Relaxed structures from a DFT study of the reaction Rh(CH2CHCH2)(CO)2* → Rh(CH2CHCH)(CO)2* + H* on Rh(111) precovered with 7.9 CO per nm²

They can include metastable forms and reference structures, such as a clean host or a free molecule. Learned potentials proposed many of the starting structures, and made any amorphous part.

A slab (C8O8Rh64), relaxed in rev-vdW-DF2 with the first 32 atoms held:
80
Lattice="10.7803 0 0 -5.3901 9.336 0 0 0 25" pbc="T T F"
Rh 0 1.556 6
Rh 2.695 1.556 6
Rh 5.39 1.556 6
Rh 8.085 1.556 6
Rh -1.347 3.89 6
Rh 1.347 3.89 6
Rh 4.043 3.89 6
Rh 6.738 3.89 6
Rh -2.695 6.224 6
Rh 0 6.224 6
Rh 2.695 6.224 6
Rh 5.39 6.224 6
Rh -4.043 8.558 6
Rh -1.348 8.558 6
Rh 1.348 8.558 6
Rh 4.043 8.558 6
Rh 1.347 0.778 8.2
Rh 4.043 0.778 8.2
Rh 6.738 0.778 8.2
Rh 9.433 0.778 8.2
Rh 0 3.112 8.2
Rh 2.695 3.112 8.2
Rh 5.39 3.112 8.2
Rh 8.085 3.112 8.2
Rh -1.347 5.446 8.2
Rh 1.347 5.446 8.2
Rh 4.043 5.446 8.2
Rh 6.738 5.446 8.2
Rh -2.695 7.78 8.2
Rh 0 7.78 8.2
Rh 2.695 7.78 8.2
Rh 5.39 7.78 8.2
Rh 5.389 4.681 10.349
Rh -0.002 0.007 10.371
Rh 2.686 0.001 10.375
Rh 8.081 0.003 10.374
Rh -1.343 2.33 10.365
Rh 1.344 2.332 10.375
Rh 4.04 2.329 10.358
Rh 6.734 2.336 10.365
Rh -2.689 4.676 10.368
Rh -0.01 4.673 10.368
Rh 2.682 4.675 10.363
Rh -4.04 7.003 10.361
Rh -1.35 7.005 10.377
Rh 1.344 7 10.369
Rh 4.035 7.015 10.356
Rh -0.006 9.334 10.368
Rh 5.376 1.597 12.507
Rh 2.74 6.23 12.518
Rh -0.006 1.556 12.569
Rh -1.359 3.882 12.647
Rh 4.033 3.904 12.576
Rh 6.714 3.874 12.591
Rh -2.751 6.243 12.591
Rh -0.014 6.228 12.639
Rh 5.351 6.197 12.603
Rh -4.064 8.568 12.621
Rh 2.723 1.577 12.704
Rh 8.047 1.574 12.665
Rh 1.343 3.896 12.664
Rh 1.329 8.548 12.651
Rh -1.348 8.575 12.695
Rh 4.013 8.553 12.677
C 0.042 0.054 14.006
C 7.896 0.041 14.096
C 8.038 3.097 14.081
C 2.675 3.195 14.09
C -0.026 4.618 14.085
C 6.723 6.258 14.103
C -0.01 7.673 14.122
C 3.181 0.274 14.2
O 0.081 0.122 15.184
O 7.941 3.186 15.249
O 7.933 0.022 15.271
O 2.819 3.292 15.254
O -0.041 4.627 15.261
O 6.698 6.281 15.275
O 0.017 7.672 15.295
O 3.101 0.235 15.365
